DFT results

We ran hybrid DFT (HSE06) on a regular C-C bond with added 2 H near the interface of SiO2 on the polar faces of 4H-SiC (model 4) (d = 1.1 Å into 4H-SiC, interface 1: SiO2/Si-face 4H-SiC(0001)) (remark: one site in one model; the defect moves or rebonds away from this site; not checked against measurements) and found that its binding energy (positive if bound) relative to 2 separate atoms of interstitial H 7.2 Å into the 4H-SiC (Fermi level at the VBM of 4H-SiC) is 2.04 eV, its binding energy (positive if bound) relative to 2 separate atoms of interstitial H 7.2 Å into the 4H-SiC (Fermi level at mid-gap of 4H-SiC) is 4.53 eV and its binding energy (positive if bound) relative to 2 separate atoms of interstitial H 7.2 Å into the 4H-SiC (Fermi level at the CBM of 4H-SiC) is 2.22 eV.